First-principles data

We ran DFT (LDA) on a ZrCo2P2(11-20) slab (space group P-3m1) (7.3 Å thick film) and found that its work function is 4.7 eV.
When the (110) surface of ScAu2Al (space group Fm-3m) (11.5 Å film) is calculated with hybrid DFT (HSE06) (remark: doubtful: it includes the strain energy of another functional's geometry), the surface energy is 1.2 J/m².
When an ordered InP0.25As0.75(11-20) slab (space group R-3m) (9.9 Å thick film) is calculated with hybrid DFT (HSE06), the density of states within about 0.2 eV of the Fermi level is 0.303 states/eV per atom.
We ran MS0 on a neutral cadmium vacancy (site 5 of 8) in ordered CdS0.25Se0.5Te0.25 (space group R3m) (48-atom supercell, referenced to the pure elements) (remark: doubtful: it includes the strain energy of another functional's geometry) and found that its defect formation energy is 3.6 eV.
We ran r2SCAN-L on a selenium-on-sulfur substitution in Ag3SF2 (space group C2/m) (1/5 substitution) (remark: doubtful: it includes the strain energy of another functional's geometry) and found that its substitution energy is 0.2 eV.
We ran DFT (r2SCAN) on TiV5Ag8 (space group Amm2) (remark: doubtful) and found that its density of states within about 0.4 eV of the Fermi level is 0.713 states/eV per atom, its spin polarisation near the Fermi level is 21.78 % and its largest spin moment on one atom is 2.361 μB.
We ran MGGAC on the (11-20) surface of BaPdNiGa (space group R3m) (6.4 Å film) and found that its density of states within about 0.2 eV of the Fermi level is 0.515 states/eV per atom.
When a neutral copper vacancy (12-fold site) in AuCu2 (space group P63/mmc) (supercell of 36 atoms) is calculated with hybrid DFT (HSE06), the density of states within about 0.4 eV of the Fermi level is 0.223 states/eV per atom.
We ran hybrid DFT (HSE06) on a neutral selenium vacancy in ordered YTe0.5Se0.5 (space group P4mm) (supercell of 32 atoms) and found that its density of states within about 0.4 eV of the Fermi level is 0.415 states/eV per atom.
When a germanium-on-phosphorus substitution in ordered GaP0.25As0.75 (space group P-4m2) (1/4 substitution) is calculated with DFT (LDA) (remark: doubtful: it includes the strain energy of another functional's geometry), the substitution energy is 1.3 eV.
We ran PET-OMat-S+D3(BJ) (machine-learned potential) on Mg2ZnS2Se (space group I4mm) and found that its volume is 18 Å³ per atom.
When PdPt2NiGe2 (space group P3m1) is calculated with DFT (PBEsol), the bulk modulus is 174 GPa.
When CsRb2CdF5 (space group Immm) is calculated with DFT (LDA), the computed band gap is 4.0 eV.
When Ti2TaGe2 (space group P4/mbm) is calculated with SCAN+rVV10, the density of states within about 0.2 eV of the Fermi level is 0.431 states/eV per atom.
When Nb4GaGe (space group P4/mcc) is calculated with DFT (r2SCAN), the volume is 17 Å³ per atom.
We ran PET-OMAD-S (machine-learned potential) on ordered Pb4SnSe3Te0.5S1.5 (space group Pm) and found that its volume is 28 Å³ per atom.
When USbAsO6 (space group Cm) is calculated with HISS, the computed band gap is 3.6 eV.
We ran hybrid DFT (HSE06) on a (0001)-cut slab of Au3Sb2 (around 8 Å in thickness) and found that its density of states within about 0.2 eV of the Fermi level is 0.416 states/eV per atom.
We ran SevenNet-0 (machine-learned potential) on ordered Al0.75In1.25O3 (space group Imm2) and found that its volume is 12 Å³ per atom.
When CuGa4Al (space group I4/mcm) is calculated with DFT (r2SCAN), the density of states within about 0.4 eV of the Fermi level is 0.286 states/eV per atom.
We ran OFR2 on the (001) surface of Ta2Cr (space group I4/mmm) (9.7 Å film) and found that its work function is 4.2 eV.
When the (110) surface of Ta8Ru (space group I4/mmm) (6.9 Å film) is calculated with DFT (PBEsol), the surface energy is 2.8 J/m².
When AlInCu (space group Ima2) is calculated with hybrid DFT (HSE06), the computed band gap is 0.0 eV.
When a Ta4Nb3(0001) slab (space group R-3m) (19.8 Å thick film) is calculated with DFT (PBEsol), the computed band gap is 0.0 eV.
When ScHfCu (space group P4/nmm) is calculated with PET-MAD-S 1.6 (machine-learned potential), the elastic constant C44 is 58.28 GPa, the Poisson's ratio (Hill average) is 0.280, the longitudinal speed of sound in a polycrystal is 4.093 km/s, the transverse speed of sound in a polycrystal is 2.262 km/s and the elastic Debye temperature is 280.4 K.
We ran PET-OMat-S (machine-learned potential) on ordered Li2BaCd2Si0.5Ge1.5 (space group Cm) and found that its shear modulus (Hill average) is 23.92 GPa, its Young's modulus (Hill average) is 59.23 GPa, its highest zone-centre vibration of the computed cell is 317.7 cm⁻¹, its energy of mixing from Li2BaCd2Ge2 and Li2BaCd2Si2 in the R-3m structure is 0.979 meV/atom, its Poisson's ratio (Hill average) is 0.238 and its longitudinal speed of sound in a polycrystal is 3.691 km/s.
We ran r2SCAN-L on Ti2MnIn (space group P4/mmm) and found that its density of states within about 0.2 eV of the Fermi level is 0.460 states/eV per atom and its mean Fermi velocity is 2.437 10⁵ m/s.
We ran DFT (r2SCAN) on a RhPtPd2Ga2(110) slab (space group Pmc21) (7.2 Å thick film) and found that its density of states within about 0.2 eV of the Fermi level is 0.542 states/eV per atom.
When an aluminum-on-iron substitution in Ni3Fe (space group P63/mmc) (1/6 substitution) is calculated with DFT (r2SCAN), the density of states within about 0.4 eV of the Fermi level is 0.630 states/eV per atom, the spin polarisation near the Fermi level is -55.52 %, the net spin moment of the cell is 27.31 μB and the largest spin moment on one atom is 3.189 μB.
We ran r2SCAN+SOC on a hafnium-on-barium substitution in Ba2Nb5O9 (space group P4/mmm) (1/4 substitution) and found that its density of states within about 0.4 eV of the Fermi level is 0.253 states/eV per atom.
We ran DFT (r2SCAN) on BaSr3Zn3F14 (space group P31m) and found that its energy of mixing from Sr4Zn3F14 and Ba4Zn3F14 in the P-62m structure is 13.93 meV/atom.
We ran DFT (r2SCAN) on Zn substituting for Mn in ZrMnGe2 (space group P4/nmm) (1 in 8) and found that its density of states within about 0.4 eV of the Fermi level is 0.437 states/eV per atom, its spin polarisation near the Fermi level is 2.38 %, its net spin moment of the cell is 25.67 μB and its largest spin moment on one atom is 3.798 μB.